PBEsol gives InGa3As4 (Pmm2) (-1% biaxial strain in the (010) plane) a strain energy of 2.052 meV atom⁻¹ and a mean in-plane stress (negative in compression) of -1.387 GPa.

r²SCAN gives Rb2NaRhI4Br2 (#12) (at p = 1 GPa) a cell length a of 13.16 Å, a b of 7.731 Å, a length of lattice vector c of 7.012 Å, a density of 4.574 g cm⁻³, an average nearest-neighbor distance ⟨dNN⟩ of 2.787 Å and a minimum distance from Rb to its nearest neighbors of 3.372 Å.

HISS predicts that W5Cu (#65) has an average volume per atom of 15 Å³/atom.

r²SCAN gives NaBaAgVSe4 (#82) a density of 4.795 g cm⁻³, an average nearest-neighbor distance ⟨dNN⟩ of 2.591 Å, a cell length a of 7.309 Å, a length of lattice vector c of 8.234 Å and a mean distance d_avg of the 4 nearest atoms from the V site of 2.354 Å.

PBEsol predicts that ordered Sc0.25Ga0.25Al0.5N (#10) has a computed minimum direct band gap of 1.809 eV.

HSE06 predicts that RbSrCO3F (#187) has a computed Eg of 5.9 eV.

HISS gives ZrSiCSn (#156) a computed Eg of 0.0 eV.

r²SCAN predicts that cubic Laves phase TiCr2 (biaxial ε∥ = +1.5%, (001) plane) has a density of 6.268 g cm⁻³, an average nearest-neighbor distance ⟨dNN⟩ of 2.540 Å, a minimum distance from Cr to its nearest neighbors of 2.411 Å, a longest center-to-vertex distance in the Cr coordination polyhedron of 2.448 Å and an ε⊥ (normal to the (001) plane) of -1.642 %.

PBEsol predicts that NiSn2 (I4/mcm) has a ΔHf of -0.2 eV atom⁻¹.

vdW-DF gives Ca2ZrMnO6 (#225) (remark: not the ground state) a hole effective mass (harmonic mean over directions) of 2.622 m_0 and a maximum spin magnetic moment on a single atom of 2.635 μB.

GFN1-xTB (tight binding) gives In4NPAs2 (#156) a G_VRH of 11.11 GPa, a Young's modulus (Voigt–Reuss–Hill average) of 31.31 GPa, an elastic tensor component C11 of 78.65 GPa, an elastic tensor component C12 of 46.31 GPa, an elastic tensor component C13 of 40.58 GPa and an elastic tensor component C33 of 102.3 GPa.

HSE12s+SOC gives Ta4Ru3 (#191) a D(E) averaged from about 0.2 eV below to about 0.2 eV above EF of 0.961 states/eV per atom.

r²SCAN gives WTiPd4 (#123) an average volume per atom of 15 Å³/atom.

vdW-DF2 gives HfAu2Al (#194) an average volume per atom of 20 Å³/atom.

LDA predicts that ZrGe2O6 (#162) has an orientationally averaged electronic relative permittivity εr,∞ of 4.609, a n_avg (long-wavelength limit, mean over directions) of 2.147 and a birefringence (ne − no) of 0.019.

r²SCAN gives ordered Mg0.2Cd0.8S0.6Te0.4 (#160) (lattice parameters set to MgZn4S3Te2 values) (remark: without LO-TO splitting) an ω_max(Γ) of 386 cm-1.

HSE06 gives VInSbF6 (#143) (biaxial ε∥ = +2%, (0001) plane) a magnetic moment of 0.3 Bohr magnetons per atom.

HISS gives SnPb3S3Se (R3m) an average volume per atom of 27 Å³/atom.

PBEsol predicts that FeRu3Pt4 (I4/mmm) (remark: not the ground state) has a transverse sound velocity vt of the polycrystalline aggregate of 3.067 km/s and an elastic-constant Debye temperature TD of 421.7 K.

PBEsol gives CaNi2Si (#166) a D(E) averaged from about 0.2 eV below to about 0.2 eV above EF of 0.580 states/eV per atom, an average vF of 5.300 10⁵ m/s, a G_VRH of 41.13 GPa, a Young's modulus (Voigt–Reuss–Hill average) of 106.9 GPa, an elastic tensor component C11 of 217.1 GPa and an elastic tensor component C12 of 82.62 GPa.

r²SCAN+rVV10 predicts that PdNi2Tl (#123) has a magnetic moment of 0.2 Bohr magnetons per atom.

PBEsol gives ZrWSn2Se6S2 (#12) a D(E) averaged from about 0.4 eV below to about 0.4 eV above EF of 0.455 states/eV per atom, a G_VRH of 17.04 GPa, a Young's modulus (Voigt–Reuss–Hill average) of 43.20 GPa, a largest normal-mode wavenumber at the simulation cell's Brillouin-zone center of 319.2 cm-1, a Hill-averaged Poisson ratio of 0.267 and a longitudinal wave velocity of the polycrystalline aggregate of 3.011 km/s.

rSCAN gives ordered Sn0.125Si0.875 (#25) (lattice parameters set to GeSi7 values) a computed minimum direct band gap of 0.421 eV.

HISS gives ordered Hf0.5Zr0.5VGe (#107) a computed Eg of 0.0 eV.